Crystal  Space group  System  Theory  Result
Cu3 O19 Ta7 (10-10) surface  P6_3/m  terminated by half a layer of O, with 3 O beneath, from the bulk band edges  r²SCAN  electron affinity χ 4.24 eV
alpha-gallium nitride  -  N-site vacancy next to a Be-on-Ga substitution  r²SCAN  metastable E(+2/+1) - E_VBM 0.49 eV; metastable E(+1/0) - E_VBM 0.35 eV